Simulation summary

trigonal SSeTe2V2 (P3m1) was studied in r2SCAN+rVV10, where its ΔEf equals -0.72 eV atom⁻¹.